Calculated properties

Task: estimate the rev-vdW-DF2 result for SiCl2I2(ads) → SiCl2I(ads) + I(ads) on hexagonal MoSi2(10-11) (Si termination) (remark: this method missed its lab check; the surface itself rearranges).
Answer: activation barrier from the adsorbed reactant 0.43 eV and energy of the transition state relative to the gas-phase reactant -0.22 eV

Q: What does optB88-vdW//rev-vdW-DF2 give for the surface reaction CpH(ads) → Cp(ads) + H(ads) on RhAl(110) with Al/Rh termination (remark: the same calculation in rev-vdW-DF2 missed its lab check)?
A: The activation barrier from the adsorbed reactant is 0.97 eV and the energy of the transition state relative to the gas-phase reactant is -0.54 eV.

Q: What does rev-vdW-DF2 give for the reaction CH2OH* → CHOH* + H* on Mo(321) (remark: this method missed its lab check)?
A: The activation barrier from the adsorbed reactant is 0.71 eV.

Q: What does rev-vdW-DF2 give for CO(ads) → C(ads) + O(ads) on Ir(111) covered with 3.9 C atoms nm⁻² (1.03 nm² cell) (remark: this method missed its lab check on clean surfaces' barriers; the barrier may be too high, as the path starts above the reactants' lowest state; the search may have missed a lower arrangement of the layer)?
A: The activation barrier from the adsorbed reactant is 3.86 eV, the reverse activation barrier from the separately adsorbed products is 1.50 eV, the energy of the transition state relative to the gas-phase reactant is 1.82 eV and the energy of the transition state less that on the clean surface, both relative to the gas is 0.88 eV.

Q: What does rev-vdW-DF2 give for the reaction CCHCHCC* → CCHCHC* + C* on Ru(10-11) (remark: this method missed its lab check)?
A: The activation barrier from the adsorbed reactant is 0.76 eV.

Q: What does optB88-vdW//rev-vdW-DF2 give for the reaction Hf(N(CH3)2)2(NH)* → Hf(N(CH3)2)(NH)* + N(CH3)2* on Hf/N-terminated HfN(100) (remark: the same calculation in rev-vdW-DF2 missed its lab check; the program warned about an electronic state)?
A: The activation barrier from the adsorbed reactant is 1.45 eV.

Task: estimate the RPBE//rev-vdW-DF2 result for the decomposition of surface-bound CHNH2 to surface-bound CNH2 and hydrogen adatom on Ni(111).
Answer: activation barrier from the adsorbed reactant 0.12 eV

Q: What does optB88-vdW//rev-vdW-DF2 give for the splitting of surface-bound SiHF3 into surface-bound SiHF2 and one fluorine adatom on the silicon/titanium-terminated (131) face of C54 TiSi2 (a-axis shortest, c-axis longest) (remark: the same calculation in rev-vdW-DF2 missed its lab check; the barrier may be too low, as DFT didn't follow the whole path)?
A: The activation barrier from the adsorbed reactant is 0.06 eV and the energy of the transition state relative to the gas-phase reactant is -1.26 eV.

Q: What does rev-vdW-DF2 give for RhCl(CO)2* dissociation into RhCl(CO)* and CO* on Rh(111) with 6.0 preadsorbed CH3 per nm² (1.01 nm² cell) (remark: this method missed its lab check on clean surfaces' barriers; the barrier may be too high, as the path starts above the reactants' lowest state; the layer rearranges into a higher form than its reference, and a lower one may exist; the search may have missed a lower arrangement of the layer)?
A: The activation barrier from the adsorbed reactant is 0.38 eV, the energy of the transition state relative to the gas-phase reactant is -2.75 eV and the energy of the transition state less that on the clean surface, both relative to the gas is 0.54 eV.

Q: What does optB88-vdW//rev-vdW-DF2 give for Al3Sc(111), Al/Sc-terminated: cyclo[C(CH3)CH2CH2CH2CH]* → cyclo[C(CH3)CH2CH2CHCH]* + H* (remark: the same calculation in rev-vdW-DF2 missed its lab check)?
A: The activation barrier from the adsorbed reactant is 0.73 eV and the energy of the transition state relative to the gas-phase reactant is -0.01 eV.

Q: What does RPBE//rev-vdW-DF2 give for the elementary step CCNH2* + * → CNH2* + C* on Co(0001)?
A: The activation barrier from the adsorbed reactant is 1.06 eV.

Task: estimate the r²SCAN+rVV10//rev-vdW-DF2 result for the surface reaction Al(N(CH3)2)3Br(ads) → Al(N(CH3)2)3(ads) + Br(ads) on aluminum-terminated γ-TiAl(110) (remark: the same calculation in rev-vdW-DF2 missed its lab check; the slab's lower magnetic state isn't used).
Answer: activation barrier from the adsorbed reactant 0.97 eV

Q: What does optB88-vdW//rev-vdW-DF2 give for CH2CCH(ads) → CHCCH(ads) + H(ads) on CoSi2(110) with mixed Co/Si termination (remark: the same calculation in rev-vdW-DF2 missed its lab check)?
A: The activation barrier from the adsorbed reactant is 1.20 eV.

Task: estimate the r²SCAN+rVV10//rev-vdW-DF2 result for *SiCl2F2 → *SiClF2 + *Cl on Mo3Si(110) (Si-terminated) (remark: the same calculation in rev-vdW-DF2 missed its lab check; DFT didn't follow the whole path).
Answer: activation barrier from the adsorbed reactant 0.34 eV and energy of the transition state relative to the gas-phase reactant -0.05 eV

Task: estimate the rev-vdW-DF2 result for the reaction CH3NH* → CH3* + NH* on Si/Ti-terminated Ti5Si3(0001) (remark: this method missed its lab check; the program warned about an electronic state).
Answer: activation barrier from the adsorbed reactant 0.84 eV

Q: What does RPBE//rev-vdW-DF2 give for the reaction Ta(N(CH3)2)3(NH)* → Ta(N(CH3)2)3N* + H* on N-terminated ε-TaN(10-11)?
A: The activation barrier from the adsorbed reactant is 1.32 eV.